With ωB97M-V//ωB97X-D3(BJ), we obtain for the gas-phase dissociation OsOCl⁻ → OsCl + O⁻ (remark: not checked against measurements; unsure, as CCSD(T) disagrees; spin-contaminated) a dissociation energy at 0 K of 6.65 eV.
Calculations on the gas-phase dissociation Mo(NtBu)2(NMe2)⁺ → Mo(NtBu)2⁺ + NMe2 with ωB97M-V//ωB97X-D3(BJ) (remark: not checked against measurements) yield a dissociation energy at 0 K of 3.40 eV.
With ωB97M-V//ωB97X-D3(BJ), we obtain for the Mo(CO)5 + N2⁺ product channel in the gas-phase dissociation of Mo(CO)5(N2)⁺ (remark: not checked against measurements; far from the other functionals) a dissociation energy at 0 K of 8.99 eV.
With ωB97M-V//ωB97X-D3(BJ), we obtain for the gas-phase dissociation CH3I⁻ (in loosely held pieces) → CH3 + I⁻ (remark: not checked against measurements) a dissociation energy at 0 K of 0.11 eV.
With ωB97M-V//ωB97X-D3(BJ), we obtain for the gas-phase dissociation TiCl(NMe2)⁺ → Ti(NMe2) + Cl⁺ (remark: not checked against measurements; a ground state's spin is unsure) a dissociation energy at 0 K of 11.44 eV.
With ωB97M-V//ωB97X-D3(BJ), we obtain for the gas-phase dissociation NbCl⁻ → Nb + Cl⁻ (remark: not checked against measurements; a ground state's spin is unsure) a dissociation energy at 0 K of 1.96 eV.
Calculations on the Br⁻ + WCl2 dissociation channel of isolated WCl2Br⁻ with ωB97M-V//ωB97X-D3(BJ) (remark: not checked against measurements; a ground state's spin is unsure) yield a dissociation energy at 0 K of 2.46 eV.
Calculations on the gas-phase dissociation ScOCl⁺ → ScCl + O⁺ with ωB97M-V//ωB97X-D3(BJ) (remark: not checked against measurements; a ground state's spin is unsure; spin-contaminated) yield a dissociation energy at 0 K of 11.09 eV.
Calculations on the gas-phase dissociation Y(MeCp)2⁻ → Y(MeCp)⁻ + MeCp with ωB97M-V//ωB97X-D3(BJ) (remark: not checked against measurements; spin-contaminated) yield a dissociation energy at 0 K of 4.01 eV.
With ωB97M-V//ωB97X-D3(BJ), we obtain for the gas-phase dissociation ZrCl2(NMe2)⁺ → ZrCl2 + NMe2⁺ (remark: not checked against measurements; a ground state's spin is unsure; the ion is taken intact, though it has a lower isomer) a dissociation energy at 0 K of 6.09 eV.
With ωB97M-V//ωB97X-D3(BJ), we obtain for the gas-phase dissociation HfCp2Me2⁺ → HfCp2Me + CH3⁺ (remark: not checked against measurements) a dissociation energy at 0 K of 4.85 eV.
With ωB97M-V//ωB97X-D3(BJ), we obtain for the gas-phase dissociation GaMe(NMe2)2⁺ → GaMe(NMe2)⁺ + NMe2 (remark: not checked against measurements) a dissociation energy at 0 K of 1.99 eV.
Calculations on the gas-phase dissociation BMe2(SiCl3)⁻ → BMe(SiCl3) + CH3⁻ with ωB97M-V//ωB97X-D3(BJ) (remark: not checked against measurements) yield a dissociation energy at 0 K of 5.36 eV.
With ωB97M-V//ωB97X-D3(BJ), we obtain for the gas-phase dissociation AlH3(OH2)⁺ → AlH2(OH2)⁺ + H (remark: not checked against measurements) a dissociation energy at 0 K of 0.22 eV.
Calculations on the gas-phase dissociation Ni(CO)3(SMe2)⁺ → Ni(CO)3⁺ + Me2S with ωB97M-V//ωB97X-D3(BJ) (remark: not checked against measurements; far from the other functionals; the double hybrid and the other functionals disagree) yield a dissociation energy at 0 K of 1.50 eV.
Calculations on the gas-phase dissociation Zn(OH)(acac)⁺ → Zn(OH)⁺ + acac (acac: acetylacetonato) with ωB97M-V//ωB97X-D3(BJ) (remark: not checked against measurements) yield a dissociation energy at 0 K of 4.16 eV.
Calculations on the gas-phase dissociation Si(CF3)Cl2⁺ → Si(CF3)Cl + Cl⁺ with ωB97M-V//ωB97X-D3(BJ) (remark: not checked against measurements) yield a dissociation energy at 0 K of 7.97 eV.
Calculations on the gas-phase dissociation MoCp(OH)⁻ → Mo(OH) + Cp⁻ with ωB97M-V//ωB97X-D3(BJ) (remark: not checked against measurements) yield a dissociation energy at 0 K of 2.64 eV.
Calculations on the gas-phase dissociation TiH3(SH)⁻ → TiH3⁻ + SH with ωB97M-V//ωB97X-D3(BJ) (remark: not checked against measurements; unsure, as CCSD(T) disagrees) yield a dissociation energy at 0 K of 3.92 eV.
Calculations on the gas-phase dissociation [(NbCl5)2]⁺ → NbCl5⁺ + NbCl5 with ωB97M-V//ωB97X-D3(BJ) (remark: not checked against measurements) yield a dissociation energy at 0 K of 1.04 eV.
With ωB97M-V//ωB97X-D3(BJ), we obtain for the gas-phase dissociation SiMe(SiH3)⁻ → Si(SiH3)⁻ + CH3 (remark: not checked against measurements) a dissociation energy at 0 K of 2.67 eV.
With ωB97M-V//ωB97X-D3(BJ), we obtain for the neutral loss of CHClBr from rearranged gaseous CHClBr2⁺ yielding Br⁺ (remark: not checked against measurements) a dissociation energy at 0 K of 4.03 eV.
With ωB97M-V//ωB97X-D3(BJ), we obtain for the gas-phase fragmentation [SnCl3(OH)]⁺ → [SnCl3]⁺ + OH (remark: not checked against measurements) a dissociation energy at 0 K of 1.19 eV.
With ωB97M-V//ωB97X-D3(BJ), we obtain for the gas-phase dissociation Nb(NtBu)Br2⁺ → Nb(NtBu)Br + Br⁺ (remark: not checked against measurements) a dissociation energy at 0 K of 8.35 eV.
Calculations on the gas-phase dissociation SiMe3(dmae)⁺ → SiMe3 + dmae⁺ (rearranged) (dmae: 2-dimethylaminoethoxo) with ωB97M-V//ωB97X-D3(BJ) (remark: not checked against measurements) yield a dissociation energy at 0 K of 2.58 eV.
With ωB97M-V//ωB97X-D3(BJ), we obtain for the gas-phase unimolecular decomposition of the ZrCl2(OH)2 cation to ZrCl(OH)2 + Cl⁺ (remark: not checked against measurements) a dissociation energy at 0 K of 7.51 eV.
With ωB97M-V//ωB97X-D3(BJ), we obtain for the W(N2) + CO⁺ product channel in the gas-phase dissociation of W(CO)(N2)⁺ (remark: not checked against measurements; includes a large, rough spin-orbit shift; a ground state's spin is unsure) a dissociation energy at 0 K of 8.82 eV.
With ωB97M-V//ωB97X-D3(BJ), we obtain for the gas-phase fragmentation [Mo(CO)2(PF3)]⁺ → [Mo(CO)(PF3)]⁺ + CO (remark: not checked against measurements; far from the other functionals; a ground state's spin is unsure) a dissociation energy at 0 K of 1.34 eV.
With ωB97M-V//ωB97X-D3(BJ), we obtain for the breakup of the free Al(OH)⁺ cation into a neutral Al atom and the fragment ion OH⁺ (remark: not checked against measurements) a dissociation energy at 0 K of 9.59 eV.
With ωB97M-V//ωB97X-D3(BJ), we obtain for gas-phase cleavage of the parent ion Mo(O)H⁺ into the fragment ion MoO⁺ and atomic H (remark: not checked against measurements; a ground state's spin is unsure) a dissociation energy at 0 K of 2.67 eV.
With ωB97M-V//ωB97X-D3(BJ), we obtain for the gas-phase dissociation SbH2(NEtMe)⁻ → SbH(NEtMe)⁻ + H (remark: not checked against measurements; the ion is at best metastable) a dissociation energy at 0 K of 1.22 eV.
With ωB97M-V//ωB97X-D3(BJ), we obtain for the gas-phase reaction HfHF3⁻ → HfF3⁻ + H (remark: not checked against measurements) a dissociation energy at 0 K of 2.41 eV.